DFT results

α-Al2O3 (R-3c), C on O's site next to Hf on Al's site, charge -1 | DFT (r2SCAN) (remark: such values missed their lab check) | initial-state O 1s core-level binding energy shift relative to the pristine crystal for an atom 2.2 Å from the defect center -0.73 eV | O 1s BE shift vs. the defect-free crystal in the initial-state approximation (single atom 2.3 Å from the defect centre, 3rd highest in value of 3 environments at this distance) -0.73 eV | initial-state O 1s core-level binding energy shift relative to the pristine crystal for an atom 2.3 Å from the defect center (2nd highest value among 3 inequivalent site types at that distance) -0.50 eV | oxygen 1s initial-state core-level shift (CLS) in binding energy with respect to the pristine crystal, for the one atom with the highest value among 3 inequivalent types 2.3 Å from the center of the defect -0.31 eV | initial-state O 1s core-level binding energy shift relative to the pristine crystal for an atom 2.8 Å from the defect center -0.55 eV | O 1s binding energy shift from the defect-free crystal in the initial-state approximation, for one atom 3.1 Å from the defect centre (lower value of 2 site types at this distance) -0.66 eV
alpha-quartz germanium oxide (P3₁21, No. 152), Y_Ge, charge +1, spin 1, about C1 symmetry, nucleus: O with 2 Ge at 1.75 to 1.76 Å, 5.36 Å from the atom with the most spin | r2SCAN on HSE06 geometries (remark: a lower, rearranged state exists; the ground state is unsure) | CQ(¹⁷O) -6.99 MHz | site spin magnetisation (Voronoi-cell integration) 0.033 electrons
a single Cr adatom on bare Si(100), with buckled dimers (p(2×2)) | transition-state theory on PBEsol with r2SCAN+rVV10's prefactor (remark: the same calculation in r2SCAN+rVV10 missed its lab check on barriers; the adatom is metastable, as it's lower once it enters or rearranges the surface; probably depends on the cell's size) | per-path rate constant for hopping in the lowest-barrier direction at 25 °C 99 s⁻¹ | per-path rate constant for hopping in the lowest-barrier direction at 100 °C 13000 s⁻¹ | per-path rate constant for hopping in the lowest-barrier direction at 250 °C 3.2e+06 s⁻¹ | per-path rate constant for hopping in the lowest-barrier direction at 400 °C 6.9e+07 s⁻¹
a-Ga-Zn-O (cation ratio Ga:Zn = 1:2), O atom (neighbours Zn at 1.93 Å (which has 4 O), Zn at 2.02 Å (4 O), Zn at 2.04 Å (4 O), Ga at 2.11 Å (5 O)), defect-free cell from quench 7, reconstructed into a lower-energy geometry, 1 eV spectral smearing, energy scale anchored to the experimental peak of ZnO | r2SCAN with half a core hole (remark: such values missed their lab check; a learned potential made the glass) | X-ray absorption onset E_onset at the O K edge (0.25 Mb criterion) 531.41 eV | center of mass of the O K-edge XAS spectrum between 528 and 548 eV 538.96 eV | energy position of peak 1 of 4 in the O K-edge X-ray absorption near-edge structure 533.4 eV | O K-edge photoabsorption peak location (no. 2 of 4) 536.5 eV | position of the 3rd of 4 oxygen K-edge X-ray absorption peaks 539.4 eV | E_peak (O K-edge XAS, peak 4 of 4) 541.7 eV
trigonal LN, Ni_Nb | hybrid DFT (HSE06) | nearest-neighbour Ni–O distance, charge state -5 2.01 Å | Ni dopant offset from the lattice site at q = -5 0.12 Å
SiO₂ on Si₀.₇₅Ge₀.₂₅(001) pseudomorphic to Si, Si atom (bonded to 1 H at 1.48 Å, 2 O at 1.63 to 1.64 Å and 1 Si at 2.36 Å; bonded to the added H; 0.1 Å into the Si0.75Ge0.25 from the interface) at interstitial H (charge 0; spin moment 1 μB; 0.9 Å into the amorphous SiO2 from the interface) in a stack | PBEsol ΔSCF on HSE06 geometries (remark: atoms' shifts narrowly missed their lab check; one small model of the interface; the alloy is an ordered stand-in; the frozen core made Si's shifts 12% too large in test molecules) | ΔE_init(Si 2p) relative to the mean binding energy inside defect-free Si₀.₇₅Ge₀.₂₅ 0.87 eV | Si 2p core-level shift due to final-state screening, measured from the interior average of the Si₀.₇₅Ge₀.₂₅ with the defect absent 0.90 eV
Hhfac adsorbed on Al/Cu-terminated θ-CuAl2(101), Hhfac: hexafluoroacetylacetone (enol) | detailed balance with unit sticking on r2SCAN+rVV10//rev-vdW-DF2 (remark: the same calculation in rev-vdW-DF2 missed its lab check on binding energies) | log10 of the desorption rate constant in s⁻¹ at 200 °C -5.6 | log10 of the desorption rate constant in s⁻¹ at 300 °C -1.4 | log10 of the desorption rate constant in s⁻¹ at 400 °C 1.4
zinc-blende GaAs (F-43m), interstitial Ta, net spin 2 μB at charge +1 and 1 μB at charge 0 | DD-r2SCAN | configuration coordinate displacement ΔQ for the +1/0 transition 3.46 amu^½ Å | largest atomic displacement between the +1 and 0 charge states 0.15 Å
shorted metal-ferroelectric-metal structure of Pca2_1 HfO₂(001) with Mo(110) as top and bottom electrodes, 8 cation planes thick, bcc Mo strained to fit the film, abrupt single-domain model, polarization counted from cubic fluorite, with 1/2 O removed for each outermost cation at its top interface | r2SCAN+rVV10 (remark: not checked against measurements) | ferroelectric modulation of the two-interface mean electron barrier (P↑ minus P↓) -0.73 eV | net energy change on reversing the polarization from down to up 0.29 J/m² | top-electrode voltage needed to cancel the built-in energy bias between the two polarities, to first order -0.27 V
gas-phase dissociative ionization e⁻ + Ni(OH)(dmamp) → Ni(dmamp) + OH⁺ + 2 e⁻, dmamp: 1-dimethylamino-2-methyl-2-propoxo | ωB97M-V//ωB97X-D3(BJ) (remark: not checked against measurements) | Eth (thermochemical, 0 K) 17.12 eV
bixbyite indium sesquioxide (Ia3̄, No. 206), Rh_In, charge +2, spin 1, on the In site with 6 O at a mean 2.18 Å, about Ci symmetry, nucleus: In with 6 O at 2.10 to 2.45 Å, 3.39 Å from the atom with the most spin, mean of 2 alike | PBEsol on HSE06 geometries (remark: the isotropic part lacks core polarization) | indium-115 isotropic HFC constant 20.1 MHz | ¹¹⁵In dipolar hyperfine coupling T (A∥ = A_iso + 2T) 3.42 MHz
beta-Ga2O3 (C2/m), Ca on Ga's site next to a vacancy of O, charge +1, on the Ga site with 4 O at 1.84 to 1.87 Å, the O site with 3 Ga at 1.84 to 1.94 Å and the Ga site with 6 O at 1.94 to 2.07 Å | DFT (r2SCAN) | atoms-in-molecules (AIM) charge of one oxygen atom 1.8 Å from the defect's center -1.30 e | atoms-in-molecules (AIM) charge of one gallium atom 2.0 Å from the defect's center 1.92 e | atoms-in-molecules (AIM) charge of one oxygen atom 2.3 Å from the defect's center -1.29 e | atoms-in-molecules (AIM) charge of one oxygen atom 2.6 Å from the defect's center -1.31 e | atoms-in-molecules (AIM) charge of one oxygen atom 2.9 Å from the defect's center -1.32 e | 2-atom average of the O net atomic charge (Bader) at 3.1 Å from the defect center -1.31 e
β-ZrF₄(100) with one added ZrF₄ unit, ligand transfer F* + HBr → Br* + HF, which hands Br to the added Zr atom (originally bonded to 6 F), 1.54 nm² slab cell | ωB97M-V//r2SCAN+rVV10 (remark: not checked against measurements) | energy of the most stable bound state found, relative to the separated reactants -0.51 eV | reaction energy from the most stable bound state found to the separated products 0.82 eV
defect complex of an oxygen vacancy and an added fluorine atom near the a-HfO₂/a-Al₂O₃ heterointerface, in the amorphous Al₂O₃, 0.9 Å away from interface 1 | HISS (remark: one site in one model; a lower structure may be missing; not checked against measurements) | binding energy Eb referenced to an isolated F atom, positive for a bound state, for the Fermi level at the valence band maximum of amorphous HfO₂ 3.01 eV | Eb(F) at EF = midgap of a-HfO₂ (vs. free F atom, Eb > 0 means bound) 6.19 eV
Al₃Ru₂ (I4/mmm, No. 139), Zr diffusion via vacancies, replacing aluminum, with an aluminum-site vacancy as its partner | PBEsol on r2SCAN geometries (remark: the same calculation in r2SCAN missed its lab check; a lower, disordered structure isn't counted; an upper bound) | Q at fixed vacancy concentration 1.31 eV
bare Ta(110), surface Ta atom (bonded to H and 10 Ta; level with the adsorbate-free surface's top heavy atom; one of 2 alike) beside the adsorbed product of the step BH3 → BH2* + H*, coverage 0.81 per nm² | r2SCAN+rVV10 (remark: the product may have lower forms) | length of the Ta–H bond 2.00 Å | Ta-Ta bond length (min) 2.77 Å | maximum Ta–Ta bond length 3.30 Å
ordered GeSe₀.₇₅S₀.₂₅ (P1̄, No. 2), vanadium-on-Ge substitution, ordered-alloy host, defect on the 2i Wyckoff position with 1 S and 2 Se neighbours (mean distance 2.53 Å), growth extreme that favours the defect, μ_V − μ_V(elemental) = -2.26 eV, μ_Ge − μ_Ge(elemental) = 0 eV | r2SCAN+rVV10 with HSE06 band edges (remark: not checked against measurements) | energy of formation for net charge 0 with the electron chemical potential at the VBM 1.41 eV | ΔHf (EF = E_VBM + Eg/2) 1.41 eV
amorphous In-Ga-Zn oxide (In:Ga:Zn = 2:3:1), O atom (bonded to 2 In and 2 Ga; 3.52 Å from the defect) at an O vacancy (charge +2; the missing O was bonded to 4 In; nearest metals In at 2.2 Å, In at 2.4 Å, In at 2.6 Å, Ga at 2.7 Å and In at 2.8 Å) | LAK on r2SCAN geometries (remark: such values missed their lab check; a learned potential made the glass; the sign means little, as η is near 1) | C_Q(¹⁷O) 2.65 MHz
the reaction CH3CH2I* → CH2CH2I* + H* on Ru(0001) precovered with 2.9 PF3 per nm², 1.02 nm² cell | harmonic transition-state theory on r2SCAN+rVV10//rev-vdW-DF2 (remark: the same calculation in rev-vdW-DF2 missed its lab check on clean surfaces' barriers; any barrier to entering the layer is left out) | log10 γ (reaction probability per gas-phase collision with the surface, no blocking by the layer, 300 °C) 0.0
a-InGaZnO₄, O atom (bonded to 2 In and 1 Ga; 2.58 Å from the defect) at an O vacancy with one H 2.7 Å away (charge -1; as H on metal; the missing O was bonded to 1 In and 3 Zn; the metals nearest to the vacant site are In at 1.4 Å, Zn at 2.2 Å, Zn at 2.4 Å, Zn at 3.0 Å and In at 3.2 Å) | HSE06 on r2SCAN geometries (remark: such values missed their lab check; a learned potential made the glass; metals trap two of the electrons, and in HSE06 such forms are almost never as stable as charge +1; includes a lasting rearrangement of the glass) | C_Q(¹⁷O) 3.69 MHz
HfO₂ (hafnium dioxide) (Pca2₁, No. 29), Ta_Hf-Hᵢ complex, charge -3, spin 1/2, about C1 symmetry, nucleus: Hf with 7 O at 2.04 to 2.27 Å, 3.47 Å from the atom with the most spin | hybrid DFT (HSE06) (remark: hardly checked against measurements for such a metal; the electron may be partly the host's own; the isotropic part lacks core polarization) | isotropic hyperfine coupling constant of ¹⁷⁷Hf 15.5 MHz | ¹⁷⁷Hf anisotropic hyperfine parameter b (A∥ = a + 2b) 0.24 MHz
reaction of adsorbed BF with adsorbed H to form adsorbed HF and adsorbed B on iridium (100) | optB88-vdW//rev-vdW-DF2 (remark: the same calculation in rev-vdW-DF2 missed its lab check) | activation barrier from reactants adsorbed at infinite separation 2.01 eV
clean MgO(100) surface, ordered monolayer of the carboxylic acid C5H10O2 (R-COOH → RCOO* + H*, R = butyl, H* on a surface anion), packing density 3.79 molecules/nm², 1 per supercell | r2SCAN+rVV10 on rev-vdW-DF2 geometries (remark: not checked against measurements) | reaction energy per molecule relative to the uncoated surface and gas-phase molecules (negative = favorable) -1.85 eV
atomic Cl adsorbed on Ni/Si-terminated NiSi(111) precovered with 1.9 Me-amd per nm², 1.54 nm² cell, Me-amd: N,N'-dimethylacetamidinate | r2SCAN+rVV10//rev-vdW-DF2 (remark: the same calculation in rev-vdW-DF2 missed its lab check on clean surfaces; the layer rearranges into a higher form than its reference, and a lower one may exist; the search may have missed a lower arrangement of the layer; the clean surface's cell may differ in width) | ΔE_ads relative to the clean surface (positive = weaker adsorption) 0.27 eV